Simulation summary

| Formula | Symmetry | Case | Method | Remark | Result |
|---|---|---|---|---|---|
| ReIrLi2O6(11-20) slab | R-3 | 10.3 Å film | PBE | - | mean nearest-neighbour distance 1.894 angstrom; film thickness (nucleus to nucleus) 10.44 angstrom; shortest interatomic distance 1.742 angstrom |
| 1T-HfS2 | P-3m1 | Sb substituting for Hf, under +3% of biaxial strain in the (0001) plane, 1 in 9 | PBE+D3(BJ) | doubtful | total magnetic moment per cell 0.749 μ_B; highest spin magnetic moment among all atomic sites 0.095 μ_B |